Compound, Case, Theory, Remark, Result
oxygen vacancy (V_O) close to the interface between amorphous ZrO2 and amorphous Al2O3, "5.2 Å into the amorphous Al2O3 from interface 1, total charge 0, reaction: the O vacancy + H2 → 2 H on its cations", HSE06, one path at one site in one model; not checked against measurements, forward energy barrier 0.55 eV; energy of the transition state relative to the final state 2.10 eV; energy of reaction (final minus initial state) -1.55 eV
O vacancy in the near-interface region of crystalline monoclinic ZrO2(001) on amorphous SiO2, "0.2 Å into the monoclinic ZrO2 from interface 1, total charge 0, reaction: the O vacancy + H2 → 2 H on its cations", RPBE, one path at one site in one model; not checked against measurements, forward energy barrier 0.93 eV; energy of the transition state relative to the final state 1.38 eV; energy of reaction (final minus initial state) -0.45 eV
a Si dangling bond (backed by two Si and one Ge) near the interface of SiO2 on Si0.5Ge0.5(001) strained to Si, "0.8 Å into the Si0.5Ge0.5 from interface 2, total charge 0, reaction: Si• + HCl → Si-Cl + H", RPBE, "one path at one site in one model; a route with other bond changes is lower; the released atom ends up bonded, not free; more than one step, with one saddle converged; not checked against measurements", forward energy barrier 0.30 eV; energy of the transition state relative to the final state 1.25 eV
Si dangling bond backed by two O and one Si near the SiO2/Si(110) interface, "1.4 Å into the amorphous SiO2 from interface 1, total charge 0, reaction: among the atoms of Si• + H2S, a step that breaks S-H and forms Si-H", HISS, one path at one site in one model; a more direct path may be much lower; the reactants have a lower arrangement; not checked against measurements, forward energy barrier 0.27 eV
a regular Si-O bond near the interface of Si4O5N2 on Si(001), "1.3 Å into the Si from interface 2, total charge 0, reaction: Si-O + H2 → Si-H + H-O", RPBE, one path at one site in one model; not checked against measurements, forward energy barrier 1.08 eV; energy of the transition state relative to the final state 0.99 eV; energy of reaction (final minus initial state) 0.08 eV
missing nitrogen atom near the interface of Al0.25Ga0.75N coherently grown on GaN(0001), "4.2 Å into the GaN from interface 1, the Ga face, (0001), of GaN against Al0.25Ga0.75N, total charge +2, reaction: H in the N vacancy → the vacancy + H on a nearby anion", r2SCAN, one path at one site in one model; not checked against measurements, forward energy barrier 2.31 eV
a regular Si-N bond near the interface of Si3N4 on Si(001), "1.8 Å into the amorphous Si3N4 from interface 1, total charge 0, reaction: among the atoms of Si-N + H2O, a step that breaks Si-N and O-H and forms Si-O and N-H", HSE06, "one path at one site in one model; a more direct path may be much lower; more than one step, with one saddle converged; not checked against measurements", forward energy barrier 1.28 eV; energy of the transition state relative to the final state 1.52 eV
a regular O atom near the interface of amorphous SiO2 on β-Ga2O3(-201), "0.4 Å into the amorphous SiO2 from interface 1, total charge +1, reaction: O-H → H on another O, sought towards the channel's middle", r2SCAN, one path at one site in one model; the reactants have a lower arrangement; not checked against measurements, forward energy barrier 1.13 eV; energy of reaction (final minus initial state) 0.72 eV
a Si dangling bond (backed by three C) near the interface of SiO2 on the polar faces of 4H-SiC, "0.8 Å into the 4H-SiC from interface 1, the Si face, (0001), of 4H-SiC against SiO2, total charge 0, reaction: Si-H + H′2 → Si-H′ + HH′", HISS, one path at one site in one model; an end point may not be fully relaxed; the reactants have a lower arrangement; the same calculation in HSE06 missed its lab check, forward energy barrier 2.91 eV
host La-O bond close to the interface of an amorphous La2O3 film on amorphous SiO2, "0.1 Å into the amorphous SiO2 from interface 1, total charge 0, reaction: La-O + H2O → La-OH + H-O", RPBE, one path at one site in one model; the bonds that change differ from those named; an end point may not be fully relaxed; not checked against measurements, forward energy barrier 2.55 eV; energy of the transition state relative to the final state 0.12 eV; energy of reaction (final minus initial state) 2.43 eV
"threefold-coordinated Si atom with one dangling bond and three Si neighbours, near the interface between Al2O3 and Si(001)", "0.5 Å into the Si from interface 2, the lower (001) face of Si against Al2O3, total charge 0, reaction: Si-F + H2O → Si-OH + HF", RPBE, one path at one site in one model; not checked against measurements, forward energy barrier 1.11 eV; energy of the transition state relative to the final state 0.84 eV; energy of reaction (final minus initial state) 0.27 eV
"threefold-coordinated Si atom with one dangling bond and three Si neighbours, near the interface between HfO2 and Si(001)", "0.7 Å into the Si from interface 2, the lower (001) face of Si against HfO2, total charge 0, reaction: Si-H + H2O → Si-OH + H2", r2SCAN+rVV10, "one path at one site in one model; an end point may not be fully relaxed; more than one step, with one saddle converged; not checked against measurements", forward energy barrier 0.74 eV
regular bond between Si and O near the interface of HfO2/SiO2 on Si0.75Ge0.25(001) under strain to Si, "0.5 Å into the amorphous SiO2 from interface 1, the upper (001) face of Si0.75Ge0.25 against SiO2, total charge 0, reaction: Si-O + HCl → Si-Cl + H-O", HSE06, one path at one site in one model; an end point may not be fully relaxed; not checked against measurements, forward energy barrier 0.66 eV; energy of the transition state relative to the final state 0.66 eV; energy of reaction (final minus initial state) 0.00 eV
Ga3≡N• dangling bond near the HfO2/GaN(0001) interface, "1.2 Å into the GaN from interface 2, the N face, (000-1), of GaN against HfO2, total charge 0, reaction: N• + H2 → N-H + H", LC-ωPBE, "one path at one site in one model; the released atom ends up bonded, not free; not checked against measurements", forward energy barrier 0.34 eV
Ge dangling-bond centre with two Ge and one Si neighbours near the interface of SiO2 and relaxed Si0.25Ge0.75(001), "0.5 Å into the Si0.25Ge0.75 from interface 2, total charge 0, reaction: Ge-H → bare Ge + H on a nearby anion", HSE06, one path at one site in one model; this method missed its lab check, forward energy barrier 2.69 eV; energy of the transition state relative to the final state 0.93 eV; energy of reaction (final minus initial state) 1.77 eV
(Ga2Al)≡N• dangling bond near the Si3N4/polar Al0.25Ga0.75N interfaces, "0.9 Å into the Al0.25Ga0.75N from interface 2, the N face, (000-1), of Al0.25Ga0.75N against Si3N4, total charge 0, reaction: N-H + H′2 → N-H′ + HH′", r2SCAN+rVV10, one path at one site in one model; not checked against measurements, forward energy barrier 2.09 eV; energy of the transition state relative to the final state 2.09 eV; energy of reaction (final minus initial state) 0.00 eV
a Ge dangling bond (backed by three Ge) near the interface of GeO2 on Ge(001), "1.5 Å into the Ge from interface 2, total charge -1, reaction: Ge-H + H in a bond of the channel → bare Ge + H2", r2SCAN, one path at one site in one model; the bonds that change differ from those named; may include a change elsewhere in the stack; an end point may not be fully relaxed; not checked against measurements, forward energy barrier 1.22 eV
"threefold-coordinated Si atom with one dangling bond and three Si neighbours, near the interface between HfSiO4 and Si(001)", "0.5 Å into the Si from interface 2, the lower (001) face of Si against HfSiO4, total charge -1, reaction: Si-H → H in one of that atom's back bonds", HISS, "one path at one site in one model; a carrier stays in the bands, so the reacting atoms have another charge; the same calculation in HSE06 missed its lab check", forward energy barrier 1.83 eV; energy of the transition state relative to the final state 0.21 eV; energy of reaction (final minus initial state) 1.63 eV
O vacancy near the interface of amorphous SiO2 on one-layer MoS2, "2.5 Å into the amorphous SiO2 from interface 1, total charge 0, reaction: Si-Si + NH3 → Si-NH2 + H-Si", HSE06+D3(BJ), one path at one site in one model; not checked against measurements, forward energy barrier 1.38 eV; energy of the transition state relative to the final state 2.70 eV; energy of reaction (final minus initial state) -1.32 eV
"SiO2 on strained Si0.75Ge0.25(001), lattice-matched in-plane to Si", "Si dangling bond (backed by two Si and one Ge, a model of the Pb1 centre) near the interface, 1.0 Å into the Si0.75Ge0.25 from interface 1, total charge 0, reaction: Si• + H2S → Si-SH + H", LC-ωPBE, one path at one site in one model; the bonds that change differ from those named; an end point may not be fully relaxed; not checked against measurements, forward energy barrier 1.71 eV; energy of the transition state relative to the final state 0.26 eV; energy of reaction (final minus initial state) 1.46 eV
a Ga dangling bond (backed by three N) near the interface of SiO2 on the polar faces of Al0.25Ga0.75N, "0.6 Å into the Al0.25Ga0.75N from interface 1, the metal face, (0001), of Al0.25Ga0.75N against SiO2, total charge 0, reaction: Ga-H + H′2 → Ga-H′ + HH′", RPBE, "one path at one site in one model; more than one step, with one saddle converged; not checked against measurements", forward energy barrier 0.58 eV; energy of the transition state relative to the final state 0.57 eV
Ga3≡As• dangling bond near the HfO2/GaAs(110) interface, "1.2 Å into the GaAs from interface 2, the lower (110) face of GaAs against HfO2, total charge 0, reaction: As-H → bare As + H in a nearby bond", r2SCAN, one path at one site in one model; the bonds that change differ from those named; not checked against measurements, forward energy barrier 1.37 eV; energy of the transition state relative to the final state 1.38 eV; energy of reaction (final minus initial state) -0.01 eV
unbroken Al-Sn bond near the interface between amorphous Al2O3 and SnO(001), "0.7 Å into the SnO from interface 1, total charge 0, reaction: Al-Sn + HF → Al-F + H-Sn", r2SCAN+rVV10, "one path at one site in one model; may include a change elsewhere in the stack; more than one step, with one saddle converged; not checked against measurements", forward energy barrier 1.65 eV